{"formula": "α-Al2O3", "case": "Ir replacing Al (Ir_Al), charge +2, spin 1, about C1 symmetry, nucleus: O with 3 Al at 1.91 to 2.12 Å and 1 Ir at 1.96 Å, 1.96 Å from the atom with the most spin", "xc": "HSE06", "Np↑ − Np↓ in the atom's PAW sphere [electrons]": 0.048}
{"formula": "monoclinic HfO2", "sg": "P21/c", "case": "Zr on Hf's site next to interstitial N, charge 0, spin 1/2, about C1 symmetry, nucleus: N with 1 O at 1.38 Å, 2 Hf at 2.18 to 2.21 Å and 1 Zr at 2.73 Å, part of the defect and with the most spin", "xc": "HSE06", "remark": "this charge is never the stable one", "Np↑ − Np↓ in the atom's PAW sphere [electrons]": 0.479}
{"formula": "wurtzite AlN", "sg": "P63mc", "case": "Hf on Al's site next to a vacancy of Al, charge +1, spin 3/2, about Cs symmetry, nucleus: N with 3 Al at 1.89 to 1.94 Å, 3.54 Å from the atom with the most spin", "xc": "HSE06", "remark": "the ground state is unsure", "Np↑ − Np↓ in the atom's PAW sphere [electrons]": 0.510}
{"formula": "quartz (SiO2)", "sg": "P3_221", "case": "Sn–Hf complex (Sn_Si–Hf_Si), charge +1, spin 1/2, about C1 symmetry, nucleus: O with 1 Si at 1.61 Å and 1 Hf at 1.89 Å, 2.54 Å from the atom with the most spin", "xc": "HSE06", "Np↑ − Np↓ in the atom's PAW sphere [electrons]": 0.035}